Simulation summary

crystal & space group & case & functional & remark & result \\
\hline
Pt7Al & Fm-3m & at 2 GPa & MEAM (force field) & - & V/N 14.7 Å3/atom \\
tetragonal TaW$_{6}$Ru & P4/mmm, tetragonal & - & hybrid DFT (HSE06) & - & calculated band gap E$_{g}$ 0.00 eV \\
cubic WInCl$_{6}$ & F$\bar{4}$3m, cubic & - & revTPSS & - & density of states within about 0.2 eV of the Fermi energy 1.064 states/eV per atom \\
monoclinic Ni$_{4}$Au$_{3}$In$_{3}$ & P2/m, monoclinic & - & hybrid DFT (HSE06) & - & density of states within about 0.2 eV of the Fermi energy 0.333 states/eV per atom \\
monoclinic Cr$_{8}$Co$_{6}$PdPt & P2/m, monoclinic & lattice fixed to that of Ti$_{8}$Co$_{6}$PdPt & DFT-PBEsol & - & total magnetic moment per atom 1.63 μB per atom \\
C6H5FN2 & P-1 & - & rVV10 & doubtful & hole conductivity effective mass (directional harmonic mean) 4.380 mₑ \\
CuCPS & Pm & - & DFT-PBEsol & - & calculated band gap E$_{g}$ 0.17 eV \\
tetragonal RuPt & P4/mmm, tetragonal & +2.25% shear deformation between [001] and [100] & hybrid DFT (HSE06) & - & calculated band gap E$_{g}$ 0.00 eV \\
cubic UCo$_{4}$Sn & F$\bar{4}$3m, cubic & +1% uniaxial strain parallel to [111] & r2SCAN+SOC & - & density of states within about 0.2 eV of the Fermi energy 1.088 states/eV per atom \\
trigonal ScTi$_{2}$N$_{3}$ & P$\bar{3}$m1, trigonal & lattice fixed to that of ScHf$_{2}$N$_{3}$ & HSE03 & - & calculated band gap E$_{g}$ 0.00 eV \\
monoclinic SrS$_{4}$ & C2/c, monoclinic & - & DFT (r2SCAN) & doubtful: it includes the strain energy of another functional's geometry & E$_{form}$ -0.76 eV per atom \\
hexagonal Ti$_{4}$AuAsC$_{2}$ & P$\bar{6}$m2, hexagonal & - & vdW-DF-cx & doubtful: it includes the strain energy of another functional's geometry & E$_{form}$ -0.87 eV per atom \\
Mg2CdHg2Te5 & F222 & - & DFT-PBEsol & - & relative energy E$_{rel}$ (reference: C222 ordering) -2.739 meV/atom \\
tetragonal MgFe$_{2}$Pd$_{9}$ & I4/mmm, tetragonal & 67% unlike-species pairs, I4/mmm ordering & N12 & - & density of states within about 0.4 eV of the Fermi energy 0.993 states/eV per atom; spin polarization near the Fermi level -35.41 %; maximum spin magnetic moment on a single atom 3.089 μB \\
tetragonal Cs$_{2}$SCl$_{2}$Br$_{4}$ & I4/mmm, tetragonal & - & DFT (r2SCAN) & - & electron effective mass 0.52 mₑ \\
O3-NaCoO$_{2}$ & R$\bar{3}$m, rhombohedral & +0.5% uniaxial strain parallel to [1$\bar{1}$00] & WC & - & V/N 9.4 Å3/atom \\
orthorhombic SrCa$_{2}$MoN$_{4}$ & Pmn2$_{1}$, orthorhombic & at p = 8 GPa & PET-MAD-S 1.6 (machine-learned potential) & - & V/N 14.2 Å3/atom \\
trigonal Sr$_{3}$FeBi$_{2}$O$_{9}$ & P$\bar{3}$m1, trigonal & - & DFT (r2SCAN) & - & V/N 14.2 Å3/atom \\
trigonal V$_{2}$TiS$_{4}$Se$_{2}$ & P3m1, trigonal & lattice fixed to that of V$_{2}$CrS$_{4}$Se$_{2}$ & rMS-RPBEl & - & total magnetic moment per atom 0.21 μB per atom \\
tetragonal Fe$_{4}$CoNi$_{15}$ & P4/mmm, tetragonal & -1% uniaxial strain parallel to [110] & MEAM (force field) & - & strain-induced change in total energy 0.909 meV/atom; σ$_{uniaxial}$ (tensile > 0) -2.658 GPa \\
rhombohedral La$_{2}$SnCl$_{2}$ & R$\bar{3}$m, rhombohedral & - & optPBE-vdW & - & E$_{form}$ -1.77 eV per atom \\
rhombohedral Au$_{5}$Ge & R32, rhombohedral & - & r2SCAN-L & doubtful: it includes the strain energy of another functional's geometry & E$_{form}$ 0.11 eV per atom \\
triclinic MgBi$_{4}$O$_{8}$ & P$\bar{1}$, triclinic & - & DFT (r2SCAN) & - & electron effective mass 0.64 mₑ \\
rhombohedral CdZnSSe & R3m, rhombohedral & +2.25% shear deformation between [1$\bar{1}$00] and [0001] & Stillinger-Weber (force field) & - & strain-induced change in total energy 1.209 meV/atom; shear stress τ 0.728 GPa \\